Compound  Symmetry  Case  Theory  Remark  VBM depth below vacuum [eV]
RhTeBr  P3m1, No. 156  free-standing 2D crystal, 2L  MGGAC  doubtful  5.37
In3Al2N4As (11-20) surface  R3m, No. 160  3.5 Å thick  r2SCAN  -  5.66
In2GaAl2As5 (100) surface  C2, No. 5  13.9 Å thick  PBEsol  -  4.70
ordered In0.25Al0.75As (11-20) surface  P3m1, No. 156  8.2 Å thick  PBEsol  -  5.40
InGa2AsSb2 (100) surface  Imm2, No. 44  8.6 Å thick  HSE06  -  5.13
Sb2S3  -  free-standing 2D crystal  HSE03  -  5.85
TaSe2H  R3m, No. 160  free-standing 2D crystal, 1-layer  LDA  -  6.23
SrO2  -  thin film exposing the (100) face, thickness of about 10 Å, with substitution of the outermost O by Se  optB86b-vdW  -  5.13
KO (110) surface  Cmce, No. 64  4.8 Å thick  HISS  -  3.59
In2GaP2As  Cm  (010) surface, 4.1 Å film  HSE06  -  5.76
ordered HfS1.5Se0.5  Pm, No. 6  free-standing 2D crystal, 3L  rVV10  -  6.13
KTlCl2 (110) surface  Fm-3m, No. 225  10.6 Å thick  PBEsol  -  5.61
CsMnBiCl6 (11-20) surface  P312, No. 149  10.2 Å thick  r2SCAN  -  6.12
TeAsCl  P3m1, No. 156  free-standing 2D crystal, 1-layer  LDA  doubtful  5.52
InAl3As3Sb (11-20) surface  R3m, No. 160  4.2 Å thick  r2SCAN  -  5.64
Rb2PdF3Cl  Amm2  (110) surface, 5.3 Å film  vdW-DF3-opt1  -  5.01
Tl2HfSe3 (010) surface  P21/m, No. 11  5.9 Å thick  r2SCAN  -  5.52
PtSSe  R-3m  sheet, 2 layers  optB88-vdW  -  6.15
CdSn7O8  Pmm2, No. 25  free-standing 2D crystal, 2L  HSE06  doubtful  5.00
Sb4S2SeTe3  Cm  sheet, 1 layer  r2SCAN+D3(BJ)  doubtful  6.02
ordered K1.5Na1.5Bi (11-20) surface  P3m1, No. 156  5.6 Å thick  HSE06  -  2.78
plumboselite (Pb3SeO5)  Cmc21, No. 36  free-standing 2D crystal, 1-layer  LDA  -  5.74
CaZnAsH  R-3m  (11-20) surface, 6.1 Å film  r2SCAN  -  4.29
BaBi2O6 (11-20) surface  P-31m, No. 162  5.6 Å thick  PBEsol  -  7.14